Calculated properties

formula	symmetry	system	theory	surface energy [J/m2]	experiment
orthorhombic OsNiPa (001) surface	#74	no spin	DFT (r2SCAN)	2.11	-
cubic SrF2	Fm-3m	(110) surface	DFT (r2SCAN)	0.59	SrF2 (fluorite, Fm-3m): surface energy 0.26 J/m² (controlled cleavage)
B2 PtSc (110) surface	#221	-	DFT (r2SCAN)	1.27	-
hexagonal SnCuY (0001) surface	#186	-	DFT (r2SCAN)	1.50	-
Hf2Ti3Ni2Os3	Pmma	(001) surface, no spin	DFT (r2SCAN)	1.77	-
tetragonal AlNbTi2 (114) surface	#139	-	DFT (r2SCAN)	2.06	-
Re3Tc	P63/mmc	(0001) surface	DFT (r2SCAN)	2.64	-
C14 Laves phase Tc2Zr (10-10) surface	-	-	DFT (r2SCAN)	2.56	-
LuPtP	P-6m2	(0001) surface	DFT (r2SCAN)	1.69	-
α-MoSi2	I4/mmm	(001) surface	DFT (r2SCAN)	2.46	-
PON	Pca21	(010) surface	r²SCAN+D4	0.13	-
CsCl-type AlRe (211) surface	-	-	DFT (r2SCAN)	1.36	-
rhombohedral bismuth(III) oxychloride (BiOCl)	#166	(10-14) facet	r²SCAN+rVV10	0.20	-
LuPd2Si2	I4/mmm	(103) surface	DFT (r2SCAN)	1.39	-
cubic Os2NbSc (100) surface	#225	-	DFT (r2SCAN)	3.04	-
B2 InLa (111) surface	-	-	DFT (r2SCAN)	0.91	-